r2SCAN predicts that TaZn8 (100) in #139 (8.2 Å slab) has a mean NN distance of 2.546 Å, a film thickness (nucleus to nucleus) of 7.039 Å and a minimum nearest-neighbour distance of 2.476 Å.
r2SCAN predicts that the (11-20) surface of LiN3 in R-3m (6.5 Å film) has a mean NN distance of 1.394 Å, a film thickness (nucleus to nucleus) of 5.135 Å and a minimum nearest-neighbour distance of 1.175 Å.
r2SCAN+D3(BJ) predicts that an ultrathin sheet of beta-InSe in #194 (layer count 2) has a mean NN distance of 2.644 Å, a geometric thickness (center to center of the outermost atoms) of 13.84 Å and an average interlayer spacing of 8.507 Å.
r2SCAN gives Al2OTi6 (0001) in #164 (9.3 Å slab) a mean NN distance of 2.249 Å, a film thickness (nucleus to nucleus) of 7.216 Å and a minimum nearest-neighbour distance of 2.071 Å.
r2SCAN predicts that Au2InSb (110) in #123 (8.4 Å slab) has a mean NN distance of 2.798 Å, a film thickness (nucleus to nucleus) of 5.818 Å and a minimum nearest-neighbour distance of 2.720 Å.
r2SCAN predicts that the (110) surface of Pd2Au2Cu in C2/m (10.6 Å film) has a mean NN distance of 2.653 Å, a film thickness (nucleus to nucleus) of 9.844 Å and a minimum nearest-neighbour distance of 2.567 Å.
r2SCAN gives the (010) surface of VMo3 in Immm (10.9 Å film) a mean NN distance of 2.633 Å, a film thickness (nucleus to nucleus) of 8.676 Å and a minimum nearest-neighbour distance of 2.589 Å.
HSE06 predicts that BaF6Re (11-20) in #166 (3.7 Å slab) has a mean NN distance of 2.040 Å, a film thickness (nucleus to nucleus) of 2.599 Å and a minimum nearest-neighbour distance of 1.956 Å.
HSE06 predicts that FInO3Se (100) in #11 (8.4 Å slab) has a mean NN distance of 1.808 Å, a film thickness (nucleus to nucleus) of 8.092 Å and a minimum nearest-neighbour distance of 1.667 Å.
PBEsol predicts that the (010) surface of Ca2ZrSnS6 in P21/c (3.5 Å film) has a mean NN distance of 2.471 Å, a film thickness (nucleus to nucleus) of 2.409 Å and a minimum nearest-neighbour distance of 2.318 Å.
HSE06+D3 predicts that an ultrathin sheet of Sb2SeTe2 in #10 (layer count 2) has a mean NN distance of 2.880 Å, a geometric thickness (center to center of the outermost atoms) of 17.69 Å and an average interlayer spacing of 10.21 Å.
PBEsol predicts that B2 SbU (110) (7.8 Å slab) has a mean NN distance of 3.112 Å, a film thickness (nucleus to nucleus) of 5.606 Å and a minimum nearest-neighbour distance of 3.033 Å.